Computed values

When Ga6Te2Se3S [Cm] is calculated with PBEsol+D3(BJ), the hole effective mass (harmonic mean over directions) is 0.490 m_0.
When a neutral bismuth vacancy (V$_{Bi}$) in BiSBr [P2$_{1}$/m, no. 11] (24-atom cell) is calculated with LDA, the total spin moment per cell is 0.960 Bohr magnetons and the maximum spin magnetic moment on a single atom is 0.201 Bohr magnetons.